DFT results

Task: estimate the HSE06, on the structure from r²SCAN, of the electrons alone, at long wavelengths result for rhombohedral NaBO2 (R-3m, No. 166).
Answer: birefringence in HSE06 0.133 and refractive index in HSE06 1.441
As measured, NaBO2 (R-3c) has a refractive index of 1.461 (at 589 nm, least principal value).

Q: What does HSE06, on the structure from r²SCAN+rVV10, of the electrons alone, at long wavelengths give for monoclinic SrGe5P6Se18 (Pc, No. 7)?
A: The birefringence in HSE06 is 0.228 and the refractive index in HSE06 is 2.765.

Q: What does HSE06, on the structure from r²SCAN, of the electrons alone, at long wavelengths give for PaCoSn (F-43m)?
A: The birefringence in HSE06 is 0.000.

Task: estimate the HSE06, on the structure from r²SCAN, of the electrons alone, at long wavelengths result for orthorhombic ScSbO3 (Pnma, No. 62).
Answer: birefringence in HSE06 0.103 and refractive index in HSE06 2.300

Q: What does HSE06, on the structure from r²SCAN+rVV10, of the electrons alone, at long wavelengths give for rhombohedral SnGeTeSe (R3m, No. 160)?
A: The birefringence in HSE06 is 0.321 and the refractive index in HSE06 is 5.080.

Q: What does HSE06, on the structure from r²SCAN+rVV10, of the electrons alone, at long wavelengths give for GaSb?
A: The birefringence in HSE06 is 0.000 and the refractive index in HSE06 is 3.703.
Measurements on it find a refractive index of 3.9.

Q: What does HSE06, on the structure from r²SCAN+rVV10, of the electrons alone, at long wavelengths give for cubic PtGeSe (P213, No. 198)?
A: The birefringence in HSE06 is 0.000 and the refractive index in HSE06 is 4.286.

Q: What does HSE06, on the structure from r²SCAN+rVV10, of the electrons alone, at long wavelengths give for rhombohedral KSbTe2 (R-3m, No. 166)?
A: The birefringence in HSE06 is 1.414 and the refractive index in HSE06 is 3.425.

Q: What does HSE06, on the structure from r²SCAN, of the electrons alone, at long wavelengths give for SiBC2 (F-43m)?
A: The birefringence in HSE06 is 0.000 and the refractive index in HSE06 is 2.114.

Task: estimate the HSE06, on the structure from r²SCAN, of the electrons alone, at long wavelengths result for orthorhombic SnAlF5 (P212121, No. 19).
Answer: birefringence in HSE06 0.008 and refractive index in HSE06 1.579

Task: estimate the HSE06, on the structure from r²SCAN, of the electrons alone, at long wavelengths result for orthorhombic AuGdO3 (Pnma, No. 62).
Answer: birefringence in HSE06 0.271 and refractive index in HSE06 2.268

Q: What does HSE06, on the structure from r²SCAN+rVV10, of the electrons alone, at long wavelengths give for monoclinic TiHfO2S2 (P21, No. 4)?
A: The birefringence in HSE06 is 0.055 and the refractive index in HSE06 is 2.801.